{"compound": "SiCH₂CHCH₂ on MnP-type RhSi(011), Si-terminated, in the b < a < c axis setting", "method": "rev-vdW-DF2", "Bader charge on the adsorbate (net) [e]": -0.01, "adsorbate-induced work function change, one adsorbate per 1.58 nm² [eV]": -0.47, "harmonic ν_max of the adsorbate [cm^-1]": 3083}
{"compound": "Sn-O scission by HCl(aq) in Sn(CH₃)(OH)₂-OSn(OH)₂CH₃ (Sn-oxo resist cluster model)", "system": "route starting with metal binding of the new group, in 1 M pre-associated etchant with 3 extra explicit solvent waters", "method": "LC-ωPBE-D3(BJ)/SMD//B3LYP-D4", "remark": "this method missed its lab check; the change with temperature is unreliable; the metal has fewer neighbors than in many solids, so may react far more easily than its film; the metal may hold too few waters; ωB97M-V's barriers on metals are below measured ones; forms with a further bridge, which can be much lower, were left out", "log10 of the reaction rate per bond in 1/s from the Eyring equation at 80 °C with the preassociated etchant complex at 1 M": 8.6}
{"compound": "scission of surface-bound CH₂NH into surface-bound CH₂ and NH on Mo(111)", "method": "harmonic transition-state theory on RPBE//rev-vdW-DF2", "log₁₀ of the forward rate constant kf (s⁻¹) at 200 °C": 3.0, "log₁₀ of the forward rate constant kf (s⁻¹) at 300 °C": 4.8, "log₁₀ of the forward rate constant kf (s⁻¹) at 400 °C": 6.1, "log10 of the site-normalized backward rate constant in s⁻¹ at unit coverages, 300 °C": 1.0, "log10 of the reactive sticking probability at 300 °C": 0.0}
{"compound": "N_O in a-In₂O₃", "system": "O site originally coordinated by four In atoms at 2.12, 2.13, 2.26 and 2.36 Å", "method": "DD-PBE0", "remark": "a learned potential made the glass; not checked against measurements, and a related check on crystals missed; a single hole may be bound too weakly; one site in one model", "effective correlation energy U [eV]": -0.32}
{"compound": "an isolated pair of neutral Re and Hg atoms", "system": "lowest electronic state found, relative to the separate atoms", "method": "scalar-relativistic MP2", "remark": "not checked against measurements; lacks spin-orbit coupling, which matters here", "E_int at R = 1.2 Å [eV]": 137.4, "E_int at R = 1.3 Å [eV]": 90.37, "E_int at R = 1.4 Å [eV]": 60.41, "E_int at R = 1.5 Å [eV]": 41.00, "E_int at R = 2 Å [eV]": 5.892, "E_int at R = 2.2 Å [eV]": 2.570}
{"compound": "pair of neutral Be and Y atoms in vacuum", "system": "lowest-lying state found, taken as positive with the positive pole at Y", "method": "scalar-relativistic r2SCAN", "dipole moment at a separation of 2.4 Å [D]": 2.45}
{"compound": "iridium monosilicide (IrSi)", "space_group": "Pnma, orthorhombic", "system": "Si-rich by 0.2 at.%", "method": "r2SCAN + dilute-defect thermodynamics", "remark": "this method missed its lab check on diffusion in compounds; the perfect crystal would probably distort at 0 K; a lower path may exist; the crystal distorts easily, so it may depend on the cell; may not be converged with the cell's size", "apparent activation energy of a-axis diffusion by the Si interstitial mechanism at 300 °C, including defect formation and migration [eV]": 2.69}
{"compound": "cubic zinc-blende Ga₀.₇₅Sc₀.₂₅N with 2.08% of the cations substituted by Gd", "system": "zero external stress, random alloy modelled by one Ga₃₅Sc₁₂GdN₄₈ SQS", "method": "HSE06 on r2SCAN+rVV10 geometries", "remark": "this method missed its lab check; 4f levels left out", "calculated bandgap energy (counting any defect levels) [eV]": 3.52}
{"compound": "aqueous Si-O scission with H₂PO₄⁻ as the etching species (Si(OSiH₃)F₂-OSiH₃ cluster for SiO₂)", "system": "associative pathway, 3 additional explicit waters, etchant concentration 1 mol/L", "method": "B3LYP-D4/C-PCM", "remark": "this method missed its lab check", "Gibbs free energy increase at 25 °C between the two points that define the ωB97M-V barrier [kJ/mol]": 53.8}
{"compound": "SiO₂ (amorphous, dried, strained and exposed Si, free OH: 1.4/nm²)", "system": "surface O atom (bonded to Si, and to Si of the adsorbate; 0.8 Å below the adsorbate-free surface's top heavy atom) beside reacted Si2Cl6 (split into Cl5Si2 (on O) and Cl (on Si)), coverage 0.69 × 10¹⁴ cm⁻²", "method": "PBEsol ΔSCF on r2SCAN+rVV10 geometries", "remark": "its lab check passed, but had no case like this; one small patch, and a learned potential made the glass; the surface is metastable, as it has a lower form; other products may be lower", "O 1s XPS binding energy referred to the vacuum level of the surface before adsorption and calibrated to a single measured peak [eV]": 538.13, "O 1s core-level shift with respect to the substrate line [eV]": -0.04}
{"compound": "gaseous W(C2H4)(CO)5⁺", "system": "doublet, cation of: pentacarbonyl(ethylene)tungsten", "method": "ωB97X-D3(BJ)", "shortest central atom–ligand distance d(W–C) [angstrom]": 2.080, "longest W(center)–C(ligand) distance [angstrom]": 2.360, "smallest C–W–C valence angle [deg]": 88, "maximum C–W–C valence angle [deg]": 180, "smallest C-W-C2H4 angle [degrees]": 90, "largest C-W-C2H4 angle [degrees]": 180}
{"compound": "amorphous HfO2 with 6.7 OH per nm²", "system": "reaction MoCl5 → MoCl4* + Cl* at a full inhibitor layer of bis(dimethylamino)dimethylsilane (bound by SiMe2(NMe2)2 + H* → SiC4H12N* + C2H7N; 1.7 per nm²), 1.19 nm² cell", "method": "HSE06-D3(BJ)//r2SCAN+rVV10", "remark": "not checked against measurements; a surface atom is drawn up, over an unknown barrier; one patch of a glass that a learned potential made", "final-state energy with products adsorbed, relative to reactants at infinite separation [eV]": -2.62}
{"compound": "fcc platinum", "system": "migration of the Cu_Pt–V_Pt pair, path: the lowest for long-range travel", "method": "RPBE", "migration energy [eV]": 1.17}
{"compound": "W(110) (clean surface)", "system": "reaction [C2H5S]* + Hf(NMe2)4 → NMe2* + [C2H5S]Hf(NMe2)3 (Hf(NMe2)4 = tetrakis(dimethylamido)hafnium) at a full inhibitor layer of ethanethiol (bound by EtSH → C2H5S* + ½ H2; 6.1 per nm²), lateral cell area 1.48 nm², under 10 Pa of gas", "method": "transition-state theory on optB88-vdW//r2SCAN+rVV10", "remark": "not checked against measurements; from a constrained structure, not a true saddle; the final products' energy is unknown; with estimated vibrations", "log10(r_net / s⁻¹) per site at 150 °C, competing reactions neglected": -61.7, "log10(r_net / s⁻¹) per site at 250 °C, competing reactions neglected": -51.2, "log10(r_net / s⁻¹) per site at 350 °C, competing reactions neglected": -44.1}
{"compound": "amorphous In-Ga-Zn-O (In:Ga:Zn = 2:1:1)", "system": "Zn atom (bonded to 4 O; 3.52 Å from the defect) at an O vacancy (charge +2; the missing O was bonded to 2 In, 1 Ga and 1 Zn; nearest metals In at 2.1 Å, Zn at 2.4 Å, Ga at 2.4 Å, In at 2.7 Å and In at 3.5 Å)", "method": "HSE06 on r2SCAN geometries", "remark": "such values missed their lab check; a learned potential made the glass; the structure isn't a minimum in HSE06", "⁶⁷Zn quadrupole coupling constant (C_Q) [MHz]": -21.6}
{"compound": "gas-phase reaction Se(OH) → Se + OH", "method": "PBE0-D3(BJ)", "reactant Se-O distance to the leaving group [angstrom]": 1.774, "cumulative Wiberg-Mayer bond order of the leaving ligand to the remaining fragment": 1.10, "inverse compliance constant of the breaking bond [N/m]": 412, "q_Bader(LG), reactant (LG = leaving group) [e]": -0.43, "bond snapping energy (electronic, unrelaxed fragments) [kJ/mol]": 293}
{"compound": "substitutional fluorine impurity (F_O) in an amorphous oxide of Ga and Zn in the atomic ratio 5:1", "system": "relative to half a molecule each of F₂ and O₂, electron chemical potential at the CBM, O site originally bonded to Ga at 1.81, 1.87 and 1.96 Å", "method": "DD-PBE0", "remark": "a learned potential made the glass; not checked against measurements; one site in one model", "energy of formation for charge state +1 [eV]": 0.37}
{"compound": "ruthenium aluminide (RuAl)", "space_group": "Pm3̄m, cubic", "system": "Fᵢ migration, exposed to F₂ at 1 bar, extrapolated from infinite dilution, ignoring compound formation", "method": "r2SCAN+rVV10 + harmonic transition-state theory on rescaled r2SCAN geometries and vibrations", "remark": "not checked against measurements; rough, as the barrier is comparable to kT", "base-10 logarithm of the permeability in atoms per meter per second at 100 °C": 4.9, "base-10 logarithm of the permeability in atoms per meter per second at 400 °C": 10.8, "base-10 logarithm of the permeability in atoms per meter per second at 800 °C": 13.6}
{"compound": "Ti in place of one N atom 0.8 Å below the N-terminated ε-TaN(10-11) surface", "system": "Ti moves off-site on relaxation", "method": "RPBE on rescaled rev-vdW-DF2 geometries", "remark": "the same calculation in rev-vdW-DF2 missed its lab check on pure metals", "substitution energy (Ti taken from solid Ti, N returned to gaseous NH3 minus 3/2 H2) [eV]": 1.54}
{"compound": "F at the Cu(111)/TaN(0001) coincidence interface with Ta-terminated WC-type TaN", "system": "site of lowest segregation energy, one solute atom per 0.66 nm², near-coincidence match of 4:3 surface cells, in-plane rotation 30°, misfit accommodated by straining TaN -0.6% and -0.6%", "method": "r2SCAN", "remark": "an idealized interface, with no sites tried inside the TaN; the two sides sheared, so it depends on the coverage", "d_min(F-Ta) at the F solute [angstrom]": 2.03, "d_min(F-Cu) at the F solute [angstrom]": 2.48, "Bader charge on the F solute atom [e]": -0.79, "volume of the Voronoi polyhedron around the F solute [Å³]": 12.2}
{"compound": "the aqueous reaction CH3COOH + Sn(OH)2(CH3)(OSn(OH)2(CH3)) → Sn(OH)2(CH3)(OC(O)(CH3)) + Sn(OH)3(CH3)", "system": "undissociated molecules at 1 mol/L in pure water, no explicit solvent", "method": "ωB97M-V/SMD//B3LYP-D4", "remark": "checked against only a few measurements", "ΔG at 25 °C [kJ/mol]": -17.0, "electronic reaction energy [kJ/mol]": 2.8}
{"compound": "H₃O⁺-promoted Si–N hydrolysis of the hydrogen-rich nitride or polysilazane cluster model SiH₂(NH₂)-NHSiH₃ in water", "system": "associative pathway, 3 additional explicit waters, etchant concentration 1 mol/L", "method": "r2SCAN-D4/SMD//B3LYP-D4", "remark": "this method missed its lab check; no saddle was found, so a constrained structure stands in for it", "ΔG of TS1 for Si-O bond formation at 25 °C with respect to the separate reactants [kJ/mol]": 3.9, "G_rel of the 4th TS (Si–N bond-breaking step, 25 °C, separated reactants as reference) [kJ/mol]": -24.9}
{"compound": "step in which adsorbed RhF₆ and adsorbed Zn react to give adsorbed RhF₅ and adsorbed ZnF on Rh(111)", "method": "optB88-vdW//rev-vdW-DF2", "remark": "the same calculation in rev-vdW-DF2 missed its lab check; the path may rise further; a lower minimum lies just before the saddle; only an estimate, as no saddle converged; the top lies below the separated reactants or products", "ETS − EIS, with the reactants adsorbed separately as the initial state [eV]": -0.15}
{"compound": "Cu", "space_group": "Fm-3m", "system": "W migration by the vacancy mechanism, path: the lowest for long-range travel, on Cu's site, paired with a vacancy of Cu", "method": "PBEsol", "remark": "a rival form or path lies close; this method missed its lab check", "activation volume for migration (positive when the barrier increases with pressure) [Å³]": -1.1, "lowest slope of migration energy vs. tensile biaxial strain in the (111) plane among hop orientations [meV/%]": -16, "rate of change of the diffusion barrier with equibiaxial tensile strain in the (111) plane, highest value over orientations [meV/%]": 45, "(∂Em/∂ε)_min over orientations, uniaxial stress along [100], tension positive [meV/%]": -81, "highest change in migration barrier per unit tensile strain over all orientations, uniaxial stress along [100] [meV/%]": 43}
{"compound": "amorphous InGaZnO₄ with a surface OH concentration of 6.9 per nm²", "system": "reaction O-H* + O-Zr(NMe2)3* → (O)2Zr(NMe2)2* + HNMe2 (later ligand exchange; following O-H* + Zr(NMe2)4 → O-Zr(NMe2)3* + HNMe2; the grafted Zr is bonded to one O and one OH of the surface), in-plane supercell area 1.16 nm²", "method": "HSE06-D3(BJ)//r2SCAN+rVV10", "remark": "r2SCAN+rVV10 missed its lab check on barriers; a lower path may exist; may be largely strain; one patch of a glass that a learned potential made; the saddle may be that of another motion", "forward barrier from an intermediate state [eV]": 0.07}
{"compound": "Ru(C₆H₆)(chd)/purge/O₃/purge cycle for thermal Ru ALD on Ru(0001)", "system": "doses: 10 Pa for 2 s then 100 Pa for 10 s, with 5 s purges, chd: 1,3-cyclohexadiene", "method": "a mean-field microkinetic model on RPBE//rev-vdW-DF2 (worse than guessing on published processes)", "remark": "this model missed its lab check; depends on steps whose barriers are unknown; the model has no sink for the precursor's carbon, so any that stays limits growth; etching; that may be false, as this functional puts deposition too far uphill; etching may be this functional's error", "net number of Ru atoms deposited per unit area per cycle at 400 °C [atoms/nm²]": -1.1}
{"compound": "InP", "space_group": "F-43m", "system": "in shear on (001) along [100], other stresses relaxed", "method": "r2SCAN", "bond distance r_In–P (bond with the largest elongation, shear strain 0%) [angstrom]": 2.558, "bond distance r_In–P (bond with the largest elongation, shear strain 1.4%) [angstrom]": 2.561, "bond distance r_In–P (bond with the largest elongation, shear strain 3.5%) [angstrom]": 2.568, "bond distance r_In–P (bond with the largest elongation, shear strain 7%) [angstrom]": 2.580, "bond distance r_In–P (bond with the largest elongation, shear strain 10.5%) [angstrom]": 2.594, "bond distance r_In–P (bond with the largest elongation, shear strain 14%) [angstrom]": 2.609}
{"compound": "amorphous In-Ga-Zn oxide (In:Ga:Zn = 1:3:6)", "system": "Zn atom (bonded to 4 O at 1.97 to 2.02 Å), defect-free, quenched sample 2", "method": "r2SCAN", "remark": "such values missed their lab check; a learned potential made the glass", "⁶⁷Zn quadrupole coupling constant (C_Q) [MHz]": 17.0, "η (EFG)": 0.33}
{"compound": "one Cr atom on a free-standing pristine NbS₂ monolayer with the trigonal prismatic 1H structure", "system": "adsorption minimum, periodically repeated 48-atom sheet", "method": "rev-vdW-DF2", "work function Φ from the vacuum level on the atom's side [eV]": 5.73}
{"compound": "loss of one H atom from adsorbed CH₃CH₂CH₂C to the Ir(211) surface, leaving CH₂CH₂CH₂C* and H*", "method": "RPBE//rev-vdW-DF2", "barrier height from the adsorbed reactant to the transition state [eV]": 0.47}
{"compound": "Si(100)-(2×1):H with one H on each dimer atom", "system": "etch step (*Si)Si(OH)3 + H2O2(g) → *Si(OH) + Si(OH)4(g) (H2O2 breaking the last Si-Si back bond; once the site has reacted with 2 H2O), 1.18 nm² slab cell", "method": "ωB97M-V//r2SCAN+rVV10", "remark": "r2SCAN+rVV10 missed its lab check on barriers; a lower path may exist", "Ea from the adsorbed state [eV]": 1.17, "transition state energy with respect to the separated reactants [eV]": 0.71, "reverse activation barrier relative to the adsorbed products [eV]": 6.55}
{"compound": "Si–N bond-breaking reaction between H₂F₃⁻ and a cluster mimicking silicon nitride (Si(NH₂)₃-NH₂) under aqueous conditions", "system": "associative pathway, 3 additional explicit waters, etchant concentration 1 mol/L", "method": "ωB97M-V/SMD//B3LYP-D4", "remark": "this method missed its lab check; the change with temperature is unreliable; ωB97M-V's Si-N barriers are far below those from measured etch rates", "maximum Gibbs energy rise from the reactants or any minimum to a later transition state at 80 °C [kJ/mol]": 19.7, "base-10 logarithm of the per-bond Eyring rate in s⁻¹ at 80 °C and an etchant concentration of 1 mol L⁻¹": 10.0}